Computed values

Formula; Symmetry; System; Theory; Remark; Result
ordered LaTa0.5Nb1.5Au2; C222; -; PBEsol; -; DOS within ~0.2 eV of EF 1.275 states/eV per atom
NiRuSc2; P4/mmm; -; vdW-DF3-opt2; -; DOS within ~0.2 eV of EF 0.425 states/eV per atom
ordered Zn0.5Cd0.5O; P4/mmm; +3.6% [001] uniaxial strain; LDA; -; DOS within ~0.2 eV of EF 0.072 states/eV per atom
Nb4Ni; Fmmm; at 4 GPa; PBEsol; -; DOS within ~0.2 eV of EF 0.952 states/eV per atom
CGeSn6; P3m1; -; AM05; -; DOS within ~0.2 eV of EF 0.338 states/eV per atom
BiInSb2Se6; Imm2; -; r2SCAN; doubtful; DOS within ~0.2 eV of EF 0.407 states/eV per atom
AlLa2Mg; Fm-3m; -; AM05; -; "DOS within ~0.2 eV of EF 0.818 states/eV per atom; mean Fermi velocity ⟨vF⟩ 2.965 10⁵ m/s"
PPdRu; P4/nmm; at the lattice parameters of CoPdP; PBEsol; -; "DOS within ~0.2 eV of EF 0.728 states/eV per atom; orientationally averaged unscreened plasma frequency 4.886 eV; Drude plasma frequency for light polarized in the basal plane 5.485 eV; ħω_p,c 3.386 eV; bulk resistivity × MFP, directional mean 8.803 10⁻¹⁶ Ω m²; ρλ perpendicular to the c-axis 7.332 10⁻¹⁶ Ω m²"
Cl6CsRe; R-3; -; PBEsol; -; "DOS within ~0.2 eV of EF 0.602 states/eV per atom; spin polarization ratio near the Fermi energy 99.98 %; arithmetic mean of the Voigt and Reuss shear moduli 4.72 GPa; Hill-averaged Young's modulus 12.33 GPa; elastic stiffness c11 17.21 GPa; elastic stiffness c12 7.66 GPa"
As2LuP; Pm; -; r2SCAN; -; DOS within ~0.2 eV of EF 0.046 states/eV per atom
Ag5CaGa; I-4m2; -; LDA (VWN); -; DOS within ~0.2 eV of EF 0.358 states/eV per atom
IrNb2Ru5; Amm2; -; PBEsol; -; "DOS within ~0.2 eV of EF 1.294 states/eV per atom; arithmetic mean of the Voigt and Reuss shear moduli 128.1 GPa; Hill-averaged Young's modulus 336.8 GPa; Poisson's ratio (Voigt–Reuss–Hill average) 0.314; polycrystalline longitudinal elastic wave velocity vl 6.081 km/s; S-wave velocity of the polycrystalline material 3.167 km/s"
CuPdScSn; F-43m; -; HSE06; -; "DOS within ~0.2 eV of EF 0.256 states/eV per atom; mean Fermi velocity ⟨vF⟩ 6.570 10⁵ m/s; arithmetic mean of the Voigt and Reuss shear moduli 35.11 GPa; Hill-averaged Young's modulus 95.94 GPa; elastic stiffness c11 135.6 GPa; elastic stiffness c12 111.8 GPa"
Cr3Si-type Mo3Sn; -; -; LDA; -; DOS within ~0.2 eV of EF 0.531 states/eV per atom
LaMg; Cmcm; on the lattice of LaIn; PBEsol; -; "DOS within ~0.2 eV of EF 2.102 states/eV per atom; mean Fermi velocity ⟨vF⟩ 1.988 10⁵ m/s; orientationally averaged unscreened plasma frequency 3.111 eV; bulk resistivity × MFP, directional mean 12.50 10⁻¹⁶ Ω m²"
HfN2Sn3Zr4; Fmmm; -; PBEsol; -; DOS within ~0.2 eV of EF 0.689 states/eV per atom
AuC2Nb4Si; P-6m2; -; r2SCAN; -; DOS within ~0.2 eV of EF 0.494 states/eV per atom
CuPd2Zn; Fm-3m; +1.6% (110) biaxial strain; HSE06; -; "DOS within ~0.2 eV of EF 0.124 states/eV per atom; strain energy per atom 5.437 meV atom⁻¹; average in-plane stress (tensile positive) 3.834 GPa"
HfMo2Si6; C222; -; AM05; doubtful: the average over energy may be far from the value at the Fermi level itself, and can even change the other way; DOS within ~0.2 eV of EF 0.290 states/eV per atom
Ir2VZn; P4/mmm; -; HSE06; -; "DOS within ~0.2 eV of EF 0.519 states/eV per atom; mean Fermi velocity ⟨vF⟩ 5.974 10⁵ m/s"
MoNNb; P4/nmm; +1% (001) biaxial strain; r2SCAN; -; "DOS within ~0.2 eV of EF 0.314 states/eV per atom; strain energy per atom 4.998 meV atom⁻¹; average in-plane stress (tensile positive) 6.444 GPa"
PdSbSr; P-6m2; -; r2SCAN; -; "DOS within ~0.2 eV of EF 0.504 states/eV per atom; mean Fermi velocity ⟨vF⟩ 6.091 10⁵ m/s; orientationally averaged unscreened plasma frequency 4.691 eV; Drude plasma frequency for light polarized in the basal plane 5.313 eV; ħω_p,c 3.089 eV; bulk resistivity × MFP, directional mean 16.13 10⁻¹⁶ Ω m²"
epsilon1-copper germanide; -; -0.75% (001) biaxial strain; LDA; -; DOS within ~0.2 eV of EF 0.280 states/eV per atom
CGe3Sn2; P3m1; -1.2% (10-10) biaxial strain; PBEsol; -; "DOS within ~0.2 eV of EF 0.131 states/eV per atom; strain energy per atom 3.055 meV atom⁻¹; average in-plane stress (tensile positive) -1.842 GPa"